First-principles data

single Ta-for-Co substitution 0.1 Å under the mixed Co–Si termination of CoSi(100) by BEEF-vdW on rescaled rev-vdW-DF2 geometries (remark: the same calculation in rev-vdW-DF2 missed its lab check on pure metals; the clean slab may be magnetic) → substitution energy ΔE_sub (Ta source: solid Ta, Co sink: bulk ferromagnetic Co) 1.57 eV
H in place of one Si atom 1.5 Å below the Si-terminated CoSi2(111) surface, H sits at the side of the vacancy, whose formation is included by rev-vdW-DF2 (remark: this method missed its lab check on pure metals; the thin clean slab is slightly more stable with its upper planes slid; metastable, as the impurity lies lower away from the site) → substitution energy (H taken from gaseous ½ H2, Si returned to solid Si) 2.24 eV, seg. energy (ref. like site at depth 6.1 Å, negative favors this site) 0.10 eV
one W atom filling a single Pt vacancy 1.0 Å beneath the Si-terminated (011) facet of PtSi, lattice parameters b < a < c by RPBE on rescaled rev-vdW-DF2 geometries (remark: the same calculation in rev-vdW-DF2 missed its lab check on pure metals) → E_f(W_Pt) with respect to solid W and Pt 2.12 eV, seg. energy (ref. like site at depth 4.0 Å, negative favors this site) 0.62 eV
single Hf-for-Al substitution 4.2 Å under the mixed Al–Ni termination of NiAl(110) by rev-vdW-DF2 (remark: this method missed its lab check on pure metals) → E_f(Hf_Al) with respect to solid Hf and Al 0.73 eV
Br_Si defect in the topmost plane of the Si-terminated (011) surface of IrSi, indexed with b < a < c, Br off-site after relaxation by RPBE on rescaled rev-vdW-DF2 geometries (remark: the same calculation in rev-vdW-DF2 missed its lab check on pure metals) → Br-for-Si substitutional energy with μ(Br) = E(HBr, gas) − ½E(H₂, gas) and μ(Si) = E(solid Si) per atom 1.34 eV
substitutional iridium on an tantalum site in a-Ta₄₀W₃₅Si₂₅, sample mean, one value per site by r²SCAN (remark: not checked against measurements; a learned potential made the glass; only 2 sites gave a value) → ΔE_sub, reference: bulk Ir, bulk Ta -0.16 eV
substitutional B at the Rh site 0.2 Å below the Al/Rh-terminated RhAl(110) surface by r2SCAN+rVV10 on rescaled rev-vdW-DF2 geometries (remark: the same calculation in rev-vdW-DF2 missed its lab check on pure metals) → substitutional impurity formation energy (μ_B set by gaseous BH₃ minus 3/2 H₂, μ_Rh by bulk solid Rh) 2.35 eV, seg. energy (ref. like site at depth 4.3 Å, negative favors this site) -1.48 eV
substitutional C at the Si site 0.3 Å below the Ni/Si-terminated NiSi(111) surface, lattice parameters b < a < c by RPBE on rescaled rev-vdW-DF2 geometries (remark: the same calculation in rev-vdW-DF2 missed its lab check on pure metals) → substitution energy of C for Si (C referenced to gas-phase CH₄ minus 2 H₂, Si to solid Si) 3.86 eV, seg. energy (ref. like site at depth 4.9 Å, negative favors this site) -0.77 eV